With scalar-relativistic Hartree-Fock, we obtain for a free pair of neutral rubidium and cesium atoms (lowest state found, impact parameter b = 0, vs. E_cm) (remark: not checked against measurements) a distance of closest approach at 1 eV of 3.179 Å, a distance of closest approach at 3 eV of 2.607 Å, a distance of closest approach at 10 eV of 2.119 Å, a distance of closest approach at 30 eV of 1.722 Å, a distance of closest approach at 100 eV of 1.310 Å and a distance of closest approach at 300 eV of 0.981 Å.
Calculations on the gas-phase dissociative ionization e⁻ + SiHMeCl2 → SiHMeCl + Cl⁺ + 2 e⁻ with CCSD(T)//ωB97X-D3(BJ) (remark: not checked against measurements) yield a 0 K thermochemical limit for the reaction of 17.73 eV.